| formula | symmetry | theory | maximum magnetic moment on an individual atom [μB] | magnetization [T] | energy gain of the FM state over the most stable alternative spin configuration [meV per magnetic atom] |
|---|---|---|---|---|---|
| Lu₂RuO₆ | No. 2 | r²SCAN | 0.79 | 0.00 | -102 |
| Ni5Fe6TiO16 | P2/m | r2SCAN+U | 3.96 | 0.00 | -169 |